With DFT-PBEsol, we obtain for cluster of 6 Mo atoms on Ti(0001) (most stable flat-lying geometry) (remark: the program warned about an electronic state; the slab's magnetism may be an artefact) a smallest Mo-Mo separation within the cluster of 2.44 Å, a shortest distance to a surface Ti atom of 2.34 Å, a ms of the cluster (Hirshfeld, net) of 0.0 Bohr magnetons and an energy to detach the cluster from the support with its shape held frozen (positive if bound) of 22.48 eV. With r2SCAN+rVV10, we obtain for a 3-atom Mo cluster on α-cristobalite SiO2(101) with 4.9 Si-CH3 per nm² (lowest flat-lying form) a smallest Mo-Mo separation within the cluster of 2.14 Å, a shortest distance to a surface H atom of 2.16 Å, a Σq_Bader over the cluster atoms of 0.15 e, a ms of the cluster (Hirshfeld, net) of 1.9 Bohr magnetons and an energy to detach the cluster from the support with its shape held frozen (positive if bound) of 0.74 eV. Calculations on Mo_2/ML-MoS2 (ML = monolayer) (most stable structure that is 3D or stands on the surface) with r2SCAN+rVV10 yield a smallest Mo-Mo separation within the cluster of 2.03 Å, a shortest distance to a surface S atom of 2.62 Å, a Σq_Bader over the cluster atoms of 0.56 e, a ms of the cluster (Hirshfeld, net) of 1.0 Bohr magnetons and an energy to detach the cluster from the support with its shape held frozen (positive if bound) of 1.32 eV. Calculations on Mo_3 on α-Al2O3(0001) with 15.3 μ-OH per nm² (hydroxylated surface) (most stable structure that is 3D or stands on the surface) with r2SCAN+rVV10 yield a smallest Mo-Mo separation within the cluster of 2.12 Å, a shortest distance to a surface O atom of 2.16 Å, a Σq_Bader over the cluster atoms of 0.08 e, a ms of the cluster (Hirshfeld, net) of 0.1 Bohr magnetons and an energy to detach the cluster from the support with its shape held frozen (positive if bound) of 2.30 eV. With DFT-PBEsol, we obtain for cluster of 2 Mo atoms on Rh(111) (most stable flat-lying geometry) a smallest Mo-Mo separation within the cluster of 2.25 Å, a shortest distance to a surface Rh atom of 2.34 Å, a Σq_Bader over the cluster atoms of 0.97 e, a ms of the cluster (Hirshfeld, net) of 0.0 Bohr magnetons and an energy to detach the cluster from the support with its shape held frozen (positive if bound) of 7.72 eV. With r2SCAN+rVV10, we obtain for cluster of 4 Mo atoms on Cu(100) (most stable structure that is 3D or stands on the surface) a smallest Mo-Mo separation within the cluster of 2.11 Å, a shortest distance to a surface Cu atom of 2.47 Å, a Σq_Bader over the cluster atoms of 0.88 e, a ms of the cluster (Hirshfeld, net) of 0.6 Bohr magnetons and an energy to detach the cluster from the support with its shape held frozen (positive if bound) of 7.97 eV. Calculations on a 2-atom Mo cluster on bare θ-TaN(0001), ending in Ta (lowest flat-lying form) with DFT-PBEsol yield a smallest Mo-Mo separation within the cluster of 2.21 Å, a shortest distance to a surface Ta atom of 2.58 Å, a Σq_Bader over the cluster atoms of -0.55 e, a ms of the cluster (Hirshfeld, net) of 0.0 Bohr magnetons and an energy to detach the cluster from the support with its shape held frozen (positive if bound) of 8.86 eV. With r2SCAN+rVV10, we obtain for cluster of 4 Mo atoms on Pt(111) (most stable flat-lying geometry) (remark: the program warned about an electronic state) a smallest Mo-Mo separation within the cluster of 2.34 Å, a shortest distance to a surface Pt atom of 2.50 Å, a Σq_Bader over the cluster atoms of 2.21 e, a ms of the cluster (Hirshfeld, net) of 0.0 Bohr magnetons and an energy to detach the cluster from the support with its shape held frozen (positive if bound) of 12.94 eV.